Computed values

formula; method; remark; result
CHC adsorbed on the (111) facet of NiSi2 with Si as the terminating layer; rev-vdW-DF2; -; "shortest C-Si distance (adsorbate C, surface Si) 1.84 Å; shortest C-Ni distance (adsorbate C, surface Ni) 2.02 Å; intramolecular C–C bond length of the adsorbed species 1.34 Å; intramolecular C–H bond length of the adsorbed species 1.09 Å"
CH2NH2 on Si-terminated hexagonal MoSi2(10-11); rev-vdW-DF2; the surface itself rearranges; "shortest C-Si distance (adsorbate C, surface Si) 1.92 Å; shortest N-Mo distance (adsorbate N, surface Mo) 2.33 Å; intramolecular C–H bond length of the adsorbed species 1.10 Å; intramolecular C–N bond length of the adsorbed species 1.48 Å; intramolecular N–H bond length of the adsorbed species 1.03 Å"
cyclo[CH2CH2CHCHCH] adsorbed on Ni/Si-terminated NiSi(010) (axes b < a < c); rev-vdW-DF2; -; "shortest C-Si distance (adsorbate C, surface Si) 1.89 Å; d_max(C-C) within the adsorbate 1.57 Å"
CCCHCO adsorbed on Si-terminated CoSi2(111); rev-vdW-DF2; -; "shortest C-Si distance (adsorbate C, surface Si) 1.86 Å; shortest C-Co distance (adsorbate C, surface Co) 1.93 Å; shortest O-Si distance (adsorbate O, surface Si) 1.79 Å; d_max(C-C) within the adsorbate 1.43 Å; intramolecular C–H bond length of the adsorbed species 1.09 Å; intramolecular C–O bond length of the adsorbed species 1.34 Å"